When a Zn atom occupying an Al lattice site (ZnAl) (10-fold site) in Al3Nb2 (Fdd2, No. 43) (site fraction 1/18) is calculated with PBEsol, the substitution energy E_sub is 0.14 eV.
When Pb4Cd3S5Te2 (Cm) is calculated with r2SCAN, the ΔE_f is -0.60 eV/atom.
When a neutral missing Sb atom (VSb) in Cu3SbSe4 (Pmn2_1, No. 31) (periodic cell with 32 atoms) is calculated with r²SCAN+SOC, the DOS near E_F (about ±0.4 eV) is 0.576 states/eV per atom.
When FeS4V2 (C2/m, No. 12) is calculated with PET-OMat-S (machine-learned potential), the V3S4–Fe3S4 mixing energy (C2/m endmembers as reference) is -21.57 meV per atom.
When the Ag2Al(100) surface (P4/nmm, No. 129) (4.3 Å slab) is calculated with WC, the vacuum work function is 4.34 eV.
When the AsCaFRu(100) surface (P4/nmm, No. 129) (4.0 Å slab) is calculated with PBEsol, the calculated minimum direct band gap is 0.284 eV.
When a Cd atom occupying an Ag lattice site (CdAg) in AgCuSi2Sr (I-4m2, No. 119) (site fraction 1/5) is calculated with HSE06, the substitution energy E_sub is 0.02 eV.
We ran r2SCAN on a neutral Ge-on-Si antisite (GeSi) (site 4 of 4) in CGe7Si4 (Cm, No. 8) (periodic cell with 36 atoms) and found that its DOS near E_F (about ±0.4 eV) is 0.067 states/eV per atom.